{"formula": "BaIrIn₂", "sg": "#63", "case": "r2SCAN-relaxed structure, a < c < b", "xc": "r2SCAN + Boltzmann transport with a constant mean free path", "remark": "not checked against measurements", "transverse orbital magnetoresistance ratio averaged over three axes for field times mean free path of 100 T nm [%]": 2.8, "transverse orbital magnetoresistance ratio averaged over three axes for field times mean free path of 1000 T nm [%]": 62, "longitudinal orbital MR (three-axis average, field × mean free path = 100 T nm) [%]": 1.1, "longitudinal orbital MR (three-axis average, field × mean free path = 1000 T nm) [%]": 18}